| Crystal | Case | Functional | Remark | Result |
|---|---|---|---|---|
| (101) surface of α-cristobalite SiO$_2$ with a single-silanol density of 4.9 nm⁻² | surface O atom (bonded to Si, and to Hf of the adsorbate; 0.3 Å below the adsorbate-free surface's top heavy atom) beside the adsorbed product of the step O-HfCl2(OH)* + H2O → O-HfCl(OH)2* + HCl (earlier: HfCl4 binds at O-H and loses Cl as HCl, then H2O replaces the grafted group's Cl with OH, releasing HCl), coverage 0.61 per nm² | HSE06 ΔSCF on r2SCAN+rVV10 geometries | its lab check passed, but had no case like this; the product may have lower forms | core-level O 1s binding energy (from the vacuum level of the adsorbate-free surface, calibrated to one measured line) 537.28 eV; core-level O 1s binding-energy shift (relative to the substrate's own line) -0.67 eV |
| clean Rh(111) | O atom (bonded to 3 Rh of the surface; one of 2 alike) of the adsorbed product of the step O2 → O* + O* (O2 dissociates at its O-O bond), coverage 1.01 per nm² | PBEsol ΔSCF on r2SCAN+rVV10 geometries | the product may have lower forms | core-level O 1s binding energy (from the Fermi level, calibrated to one measured line) 530.15 eV |